{"formula": "Pb4CdS5", "sg": "I4", "case": "(110) slab, t_film = 19.4 Å", "xc": "r²SCAN+rVV10+SOC", "electron affinity (EA) [eV]": 3.7}
{"formula": "HfZrS4", "case": "neutral Hf vacancy (V_Hf) in a sheet, 24-atom host supercell", "xc": "r2SCAN", "electron affinity (EA) [eV]": 5.1}
{"formula": "Be2SnGeP4", "sg": "I-4", "case": "(100) surface, 5.3 Å film", "xc": "vdW-DF2", "remark": "doubtful: the cells may differ in a second way, such as a distortion that only some of them made, so their differences needn't come from the stated change", "electron affinity (EA) [eV]": 4.8}
{"formula": "YCuOSe", "sg": "P4/nmm", "case": "(100) slab, t_film = 9.6 Å", "xc": "PBEsol", "electron affinity (EA) [eV]": 2.8}
{"formula": "Cs2BaI4", "sg": "C2/m", "case": "(010) slab, t_film = 10.2 Å", "xc": "SG4", "electron affinity (EA) [eV]": 1.9}
{"formula": "rock-salt AgCl", "sg": "Fm-3m", "case": "(001) surface, 10.9 Å film", "experiment": "AgCl (Fm-3m): electron affinity = 3 eV", "xc": "PBE0@PBE", "electron affinity (EA) [eV]": 3.8}
{"formula": "Y2Sc2CSn2", "sg": "I4/mmm", "case": "(001) slab, t_film = 15.5 Å", "xc": "HSE06", "remark": "doubtful: the run may have ended in a false, metastable or unconverged electronic or spin state", "electron affinity (EA) [eV]": 3.0}
{"formula": "InGaO2", "sg": "R-3m", "case": "(11-20) slab, t_film = 4.5 Å", "xc": "HISS", "electron affinity (EA) [eV]": 4.3}
{"formula": "CdZn2Se3", "sg": "P31m", "case": "(10-10) surface, 18.4 Å film", "xc": "HSE12s+SOC", "electron affinity (EA) [eV]": 3.9}
{"formula": "Rb2Se5", "sg": "C2/m", "case": "(010) slab, t_film = 8.5 Å", "xc": "HSE12", "electron affinity (EA) [eV]": 2.6}
{"formula": "Cd4ZnSe2Te3", "sg": "Imm2", "case": "(010) slab, t_film = 4.4 Å", "xc": "sX-LDA", "electron affinity (EA) [eV]": 3.8}
{"formula": "MnSn4Te5", "sg": "I4", "case": "(110) surface, 20.7 Å film", "xc": "HSE06", "remark": "not the ground state", "electron affinity (EA) [eV]": 3.8}
{"formula": "H3OBr", "case": "neutral Br vacancy (V_Br) in a sheet, 35-atom host supercell", "xc": "HISS", "remark": "doubtful", "electron affinity (EA) [eV]": 2.8}
{"formula": "RbKSe5", "sg": "Cm", "case": "(010) surface, 12.6 Å film", "xc": "r²SCAN+D3(BJ)", "electron affinity (EA) [eV]": 3.4}
{"formula": "BaSO4", "sg": "Pnma", "case": "(100) slab, t_film = 4.4 Å", "xc": "vdW-DF3-opt1", "electron affinity (EA) [eV]": 1.8}
{"formula": "In3Ga2P5", "sg": "C2", "case": "(100) slab, t_film = 9.0 Å", "xc": "LDA", "electron affinity (EA) [eV]": 3.7}
{"formula": "Eu2H3Br", "sg": "P-3m1", "case": "(11-20) surface, 5.9 Å film", "xc": "HSE06", "electron affinity (EA) [eV]": 1.2}
{"formula": "MgZn2N2", "sg": "P-3m1", "case": "(10-11) slab, t_film = 7.7 Å", "xc": "HSE06", "electron affinity (EA) [eV]": 3.0}
{"formula": "AgCd2GaO4", "sg": "I-42m", "case": "(100) surface, 10.2 Å film", "xc": "PBEsol", "electron affinity (EA) [eV]": 6.4}
{"formula": "BaCdAsF", "sg": "P4/nmm", "case": "(100) slab, t_film = 10.9 Å", "xc": "WC", "electron affinity (EA) [eV]": 2.5}
{"formula": "CsNaPo", "sg": "P4/nmm", "case": "(100) surface, 10.7 Å film", "xc": "r2SCAN", "electron affinity (EA) [eV]": 1.8}
{"formula": "MgCd2Sn2Se5", "sg": "R3m", "case": "(11-20) slab, t_film = 8.1 Å", "xc": "v2-sregTM", "electron affinity (EA) [eV]": 4.1}
{"formula": "Cd5S2Se3", "sg": "C2", "case": "(100) slab, t_film = 4.7 Å", "xc": "LDA", "electron affinity (EA) [eV]": 4.5}
{"formula": "Cd3Zn2S2Se3", "sg": "R3m", "case": "(11-20) slab, t_film = 6.1 Å", "xc": "HSEsol", "electron affinity (EA) [eV]": 3.8}